According to r2SCAN+D3(BJ), triclinic C₆H₆In₂F₂Se₄ (space group P1̄, No. 2) (at a pressure of 1 GPa) has a theoretical electronic band gap of 3.0 eV.

According to HSE, tetragonal Zn₆AgBa (space group P4/mmm, No. 123) (remark: doubtful: it includes the strain energy of another functional's geometry) has a ΔH_f of -0.1 eV/atom.